| Crystal | Space group | Case | Theory | Remark | Result |
|---|---|---|---|---|---|
| hexagonal HfWN2 | #187 | neutral tungsten-on-hafnium antisite defect (W_Hf), cell size N_atoms = 36 | DFT (r2SCAN) | - | density of states within about 0.4 eV of the Fermi level 0.224 states/eV per atom |
| SnCdSe2 | P4/mmm | In substituting for Cd, 1 in 8 | DFT (r2SCAN) | - | density of states within about 0.4 eV of the Fermi level 0.191 states/eV per atom |
| Ta3Hf3Sb2 | Pmm2 | - | DFT (PBE) | - | density of states within about 0.4 eV of the Fermi level 1.007 states/eV per atom |
| tetragonal CrTi5ZrN7 | #107 | iron on the titanium site (Fe_Ti) (site 5 of 5), 10% Fe doping | DFT (PBEsol) | - | density of states within about 0.4 eV of the Fermi level 0.462 states/eV per atom; spin polarisation near the Fermi level -8.03 %; net spin moment of the cell 5.209 μB; largest spin moment on one atom 1.851 μB |
| rhombohedral Ti3W3Sb2 | #155 | neutral missing tungsten atom (v_W), cell size N_atoms = 32 | DFT (PBEsol) | - | density of states within about 0.4 eV of the Fermi level 0.688 states/eV per atom |
| monoclinic ordered Hf0.5Ti0.5Ge0.5Si1.5 | #5 | neutral hafnium-on-germanium antisite defect (Hf_Ge), cell size N_atoms = 36 | DFT (PBEsol) | - | density of states within about 0.4 eV of the Fermi level 0.390 states/eV per atom |
| trigonal NbSiC2 | #156 | indium on the niobium site (In_Nb), 1/9 substitution | DFT (PBE) | - | density of states within about 0.4 eV of the Fermi level 0.359 states/eV per atom |
| hexagonal CaFeOS | #186 | - | AM05 | not the ground state | density of states within about 0.4 eV of the Fermi level 0.620 states/eV per atom; spin polarisation near the Fermi level -78.60 %; largest spin moment on one atom 3.374 μB |
| monoclinic ordered PtS0.25Se1.75 | #6 | - | DFT (PBEsol) | - | density of states within about 0.4 eV of the Fermi level 0.244 states/eV per atom |
| AlCu | P4/mmm | - | DFT (PBE) | - | density of states within about 0.4 eV of the Fermi level 0.299 states/eV per atom; Drude plasma energy (mean over directions) 8.071 eV; Drude plasma energy (in the basal plane) 7.484 eV; Drude plasma energy (along c) 9.133 eV; resistivity times mean free path, ρλ (mean over directions) 8.262 10⁻¹⁶ Ω m²; resistivity times mean free path, ρλ (in the basal plane) 9.527 10⁻¹⁶ Ω m² |
| HfTiNb2Ge8 | C222 | - | DFT (r2SCAN) | - | density of states within about 0.4 eV of the Fermi level 0.319 states/eV per atom |
| Nb2WMoSe8 | Pmm2 | Br substituting for Se (site 2 of 4), 1 in 16 | GFN1-xTB (tight binding) | - | density of states within about 0.4 eV of the Fermi level 0.473 states/eV per atom |
| anti-CdI2-type Ta2C | - | boron on the carbon site (B_C), 1/9 substitution | DFT (LDA) | - | density of states within about 0.4 eV of the Fermi level 0.323 states/eV per atom |
| PdNb2S6 | - | nanosheet | DFT (LDA) | - | density of states within about 0.4 eV of the Fermi level 0.167 states/eV per atom |
| cubic YAl2 | #227 | lead on the aluminum site (Pb_Al), 1/16 substitution | DFT (LDA) | - | density of states within about 0.4 eV of the Fermi level 0.477 states/eV per atom |
| HfTiN2 | P4/mmm | neutral N interstitial, 32-atom cell | DFT (PBEsol) | - | density of states within about 0.4 eV of the Fermi level 0.352 states/eV per atom |
| C54 TiGe2 | Fddd | - | r²SCAN+D3(BJ)-ATM | - | density of states within about 0.4 eV of the Fermi level 0.365 states/eV per atom |
| cubic Hf4Ni7Ge6 | #229 | - | LDA (VWN) | - | density of states within about 0.4 eV of the Fermi level 0.738 states/eV per atom |
| monoclinic NbSnS4 | #10 | neutral tin-on-sulfur antisite defect (Sn_S) (next to 2 Nb and 1 Sn), cell size N_atoms = 24 | optB88-vdW | - | density of states within about 0.4 eV of the Fermi level 0.238 states/eV per atom |
| hexagonal Co6MoSi6 | #191 | - | DFT (LDA) | - | density of states within about 0.4 eV of the Fermi level 0.672 states/eV per atom |
| tetragonal TiCuAl4 | #119 | - | DFT (LDA) | - | density of states within about 0.4 eV of the Fermi level 0.416 states/eV per atom |
| AlB2-type VB2 | - | - | DFT (PBEsol) | - | density of states within about 0.4 eV of the Fermi level 0.391 states/eV per atom; Drude plasma energy (mean over directions) 6.119 eV; Drude plasma energy (in the basal plane) 5.836 eV; Drude plasma energy (along c) 6.649 eV; resistivity times mean free path, ρλ (mean over directions) 7.136 10⁻¹⁶ Ω m²; resistivity times mean free path, ρλ (in the basal plane) 7.622 10⁻¹⁶ Ω m² |
| monoclinic Ti3MoSi8 | #5 | hafnium on the titanium site (Hf_Ti) (site 2 of 2), 1/15 substitution | AM05 | - | density of states within about 0.4 eV of the Fermi level 0.414 states/eV per atom |
| CoPtNi2Si4 | P21/m | - | DFT (PBE) | - | density of states within about 0.4 eV of the Fermi level 0.307 states/eV per atom |
| trigonal Ta2VC3 | #164 | neutral missing vanadium atom (Va_V), cell size N_atoms = 24 | DFT (PBE) | - | density of states within about 0.4 eV of the Fermi level 0.326 states/eV per atom |
| trigonal CoPtNi | #156 | neutral cobalt-on-platinum antisite defect (Co_Pt), cell size N_atoms = 27 | DFT (PBEsol) | - | density of states within about 0.4 eV of the Fermi level 1.208 states/eV per atom; spin polarisation near the Fermi level -63.80 %; net spin moment of the cell 25.99 μB; largest spin moment on one atom 1.822 μB |
| GaBSb₂ | P3m1, No. 156 | Zn incorporated on the B sublattice (site 1 of 2), sublattice concentration 1/18 | DFT (PBEsol) | - | density of states within about 0.4 eV of the Fermi level 0.101 states/eV per atom |
| Heusler LiAg2In | #225 | magnesium on the silver site (Mg_Ag), 1/16 substitution | vdW-DF-C09 | - | density of states within about 0.4 eV of the Fermi level 0.288 states/eV per atom |
| trigonal Ti3Ta3Al2C4 | #156 | vanadium on the titanium site (site 1 of 3), 11.1% V doping | DFT (LDA) | - | density of states within about 0.4 eV of the Fermi level 0.384 states/eV per atom |
| monoclinic ordered CoAuIn1.5Al1.5 | #6 | - | revPBE | - | density of states within about 0.4 eV of the Fermi level 0.388 states/eV per atom |
| tetragonal ZnPb | #123 | - | DFT (PBE) | doubtful: the k-mesh, or the interpolation on it, may be too coarse | density of states within about 0.4 eV of the Fermi level 0.461 states/eV per atom |
| SnPbCGe | R3m | - | DFT (PBEsol) | - | density of states within about 0.4 eV of the Fermi level 0.403 states/eV per atom |